formula & system & functional & remark & result \\
\hline
zero-bias MIM junction of FE Hf0.5Zr0.5O2(001) (Pca2_1) with Mo(110) on both sides & 8 cation planes thick, ordered alloy, bcc Mo strained to the oxide's in-plane lattice, abrupt single-domain model, P relative to fluorite (cubic), top Mo electrode with its interface plane replaced by Ta, P toward the top interface & PBEsol with a finer k-mesh on r2SCAN+rVV10 geometries & the same calculation in HSE06 missed its lab check & electron barrier (interface that the polarization points away from) 1.33 eV; electron barrier (interface that the polarization points toward) 1.03 eV; hole barrier (interface that the polarization points away from) 2.71 eV; hole barrier (interface that the polarization points toward) 3.02 eV \\
TiN(001)/P4mm-KNbO3(001)/TiN(001) capacitor under short-circuit boundary conditions & 16 cation planes thick, ending in NbO2 below and KO above, rock-salt TiN strained to fit the film, started as one domain, polarized away from the top interface & TASK on r2SCAN+rVV10 geometries & the same calculation in HSE06 missed its lab check; the electrode is strained by up to 6.0%; sensitive to the k-mesh; carriers spilled into the film in r2SCAN+rVV10, so barriers and fields reflect a pinned band edge, not the interface & electron barrier (interface that the polarization points away from) -0.38 eV; electron barrier (interface that the polarization points toward) -0.29 eV; hole barrier (interface that the polarization points away from) 2.83 eV; hole barrier (interface that the polarization points toward) 2.73 eV \\
t-phase (P42/nmc) HfO2(100) capacitor with shorted top and bottom Ir(110) electrodes & 8 cation planes, film clamped to the polar phase's lattice, pseudocubic indices, fourfold axis in-plane along the polar phase's long axis, fcc Ir strained to the film, abrupt single-domain model & LDA on r2SCAN+rVV10 geometries & the same calculation in HSE06 missed its lab check & electron barrier (mean of both interfaces) 1.79 eV; hole barrier (mean of both interfaces) 2.60 eV \\
short-circuited HfN(111)/Hf0.5Zr0.5O2(001)/HfN(111) capacitor with a polar Pca2_1 film and Hf-terminated electrodes & single-domain ordered-alloy slab with 8 cation planes, rock-salt-structured HfN strained to match it, abrupt contacts, P = 0 for cubic fluorite & TASK on r2SCAN+rVV10 geometries & the same calculation in HSE06 missed its lab check; the electrode is strained by up to 5.3%; the film became distorted at an interface & electron barrier (interface that the polarization points toward) 0.53 eV \\
Ir(001)/BaTiO3(001)/SrRuO3(001) capacitor, listed top to bottom, with SrO-ended SrRuO3 and tetragonal P4mm BaTiO3, in short circuit & film of 17 cation planes, TiO2-terminated on both sides, cubic SrRuO3 perovskite and fcc iridium adopting the film's in-plane lattice, abrupt single-domain model, polarized away from the top interface by spontaneous reversal from the opposite polarity & LDA on r2SCAN+rVV10 geometries & the same calculation in HSE06 missed its lab check; sensitive to spin; a band edge is near the Fermi level in r2SCAN+rVV10, so carriers may spill into the film & electron barrier (interface that the polarization points away from) 0.28 eV; electron barrier (interface that the polarization points toward) -0.02 eV; hole barrier (interface that the polarization points away from) 1.49 eV; hole barrier (interface that the polarization points toward) 1.79 eV \\
tetragonal P4mm KNbO3(001) ferroelectric capacitor with V(001) electrodes under short-circuit boundary conditions & 16 cation planes thick, ending in NbO2 below and KO above, bcc V strained to fit the film, abrupt single-domain model, polarized away from the top interface, reached by spontaneous reversal from the opposite polarity & PBEsol with a finer k-mesh on r2SCAN+rVV10 geometries & the same calculation in HSE06 missed its lab check; the electrode is strained by up to 5.8%; sensitive to the k-mesh; carriers spilled into the film in r2SCAN+rVV10, so barriers and fields reflect a pinned band edge, not the interface & electron barrier (interface that the polarization points away from) -0.29 eV; electron barrier (interface that the polarization points toward) -0.14 eV; hole barrier (interface that the polarization points away from) 1.84 eV; hole barrier (interface that the polarization points toward) 1.70 eV \\
MFM capacitor at 0 V (ferroelectric: Pca21 ZrO2 (111), both electrodes: Ag (111)) & thickness 6 cation planes, fcc-Ag strained in plane to the ferroelectric, atomically sharp interfaces, monodomain, polarization with respect to the cubic fluorite phase & PBEsol on r2SCAN+rVV10 geometries & the same calculation in HSE06 missed its lab check; the electrode is strained by up to 6.2% & electron barrier (interface that the polarization points away from) 1.46 eV; electron barrier (interface that the polarization points toward) 0.99 eV; hole barrier (interface that the polarization points away from) 2.38 eV; hole barrier (interface that the polarization points toward) 2.85 eV \\
shorted metal-insulator-metal capacitor with MoSi2(110) electrodes and a wurtzite Al0.86B0.14N(0001) dielectric & 8 cation planes thick, ordered alloy with zigzag chains of the rarer cation, tetragonal MoSi2 strained to fit the film, abrupt single-domain model & PBEsol with a finer k-mesh on r2SCAN+rVV10 geometries & the same calculation in HSE06 missed its lab check; an electrode reconstructed & electron barrier (interface that the polarization points away from) 2.44 eV; electron barrier (interface that the polarization points toward) 2.10 eV; hole barrier (interface that the polarization points away from) 1.96 eV; hole barrier (interface that the polarization points toward) 2.30 eV \\